First-principles data

MoTaN(100) surface (space group #129) (4.6 Å film) was studied in vdW-DF2, where its density of states within about 0.2 eV of the Fermi energy equals 0.802 states/eV per atom.

Within DFT (PBEsol), a sheet of WVSe2S2 (remark: doubtful) is found to have an electron work function of 5.63 eV.

Within DFT-LDA, Ti<sub>2</sub>CO<sub>2</sub>(100) surface (space group #119) (8.2 Å film) is found to have an ionisation energy of 4.34 eV.

Within EAM (force field), CoTa<sub>2</sub>(101) surface (space group #140) (3.9 Å film) is found to have a surface energy per unit area of 2.29 J/m^2.

A Cu substitutional on Mn (CuMn) in MnMg (space group #221) (1 in 16) was studied in optB88-vdW (remark: doubtful: it includes the strain energy of another functional's geometry), where its substitution energy E<sub>sub</sub> equals -0.69 eV.

Within DFT (PBEsol), the (010) surface of In2AlP3 (space group Imm2) (6.1 Å film) is found to have an ionisation energy of 5.27 eV.

Within PBE0, a Bi substitutional on Sn (BiSn) (site 1 of 2) in SnK<sub>2</sub>GeSb<sub>2</sub> (space group #156) (1 in 8) (remark: doubtful) is found to have a computed energy of the lowest unoccupied state relative to the highest occupied state of 0.000 eV, a net spin magnetization integrated over the cell of 0.000 Bohr magnetons and a largest local spin magnetic moment μ<sub>spin</sub> of 0.000 Bohr magnetons.

GaIn<sub>4</sub>As<sub>2</sub>Sb<sub>3</sub>(010) surface (space group #8) (4.4 Å film) was studied in DFT (PBEsol), where its computed minimum direct energy gap equals 1.397 eV.

Within r2SCAN meta-GGA, the (100) surface of Ag3In (space group C2/m) (15.1 Å film) is found to have a density of states within about 0.2 eV of the Fermi energy of 0.285 states/eV per atom.

The (10-10) surface of Al5GaN6 (space group P31m) (9.4 Å film) was studied in HSE06@PBE, where its computed E<sub>gap</sub> equals 4.11 eV.

Within PBEsol+D3, rhombohedral indium sesquioxide(0001) surface (4.8 Å film) is found to have a surface energy per unit area of 1.50 J/m^2.

Within vdW-DF, the (0001) surface of V3S4 (space group P63/m) (4.8 Å film) is found to have a density of states within about 0.2 eV of the Fermi energy of 0.713 states/eV per atom.

ThCr2Si2-type Co<sub>2</sub>ScSi<sub>2</sub> was studied in DFT (PBE), where its density of states within about 0.4 eV of the Fermi energy equals 0.530 states/eV per atom.

Zn<sub>2</sub>CdMgO<sub>4</sub>(010) surface (space group #8) (8.3 Å film) was studied in DFT (PBEsol), where its surface energy per unit area equals 1.00 J/m^2.

Co3S4 (space group Fd-3m) was studied in vdW-DF-cx, where its density of states within about 0.4 eV of the Fermi energy equals 0.652 states/eV per atom.

Within DFT (PBEsol), a neutral Al vacancy (VAl) (site 1 of 2) in NbTaAl<sub>2</sub>O<sub>8</sub> (space group #8) (36-atom cell) is found to have an average outward displacement of the defect's nearest neighbors of 0.145 Å and a maximum change in position of a host atom of 0.268 Å.

The (100) surface of SiO2 (space group I41/amd) (7.0 Å film) was studied in DFT (PBEsol), where its electron affinity χ equals 2.89 eV. When SiO2 (amorphous) is measured, the electron affinity is 0.9 eV (300 K, approximate).

A neutral Si-on-Ge antisite (SiGe) in SnGeSi<sub>6</sub> (space group #111) (32-atom cell, from the pure elements) was studied in DFT (PBEsol), where its E<sub>form</sub> equals -0.01 eV.

ZnAuLa<sub>2</sub> (space group #123) was studied in PET-OMat-S (machine-learned potential), where its volume equals 26.8 Å3/atom.

CsCu4As3 (space group P4/mmm) was studied in DFT (PBE), where its density of states within about 0.4 eV of the Fermi energy equals 0.510 states/eV per atom.

A sheet of NbS2Cl2 (space group C2/m) (1 layer) was studied in PBE+D3(BJ), where its cleavage energy E<sub>cl</sub> equals 0.28 J/m^2.

Within DFT (PBEsol), O substituting for C in TiMo3C2N2 (space group P-3m1) (25% O) is found to have a density of states within about 0.4 eV of the Fermi energy of 0.398 states/eV per atom.

GaAlZn<sub>3</sub>O<sub>6</sub> (space group #160) was studied in DFT (PBE), where its computed widest DOS gap near the Fermi level E<sub>F</sub> equals 1.198 eV and its computed energy of the lowest unoccupied state relative to the highest occupied state equals 1.198 eV.

A neutral S self-interstitial (S<sub>i</sub>) in ZnCdS<sub>2</sub> (space group #186) (32-atom cell) was studied in DFT (PBE), where its maximum change in position of a host atom equals 1.125 Å.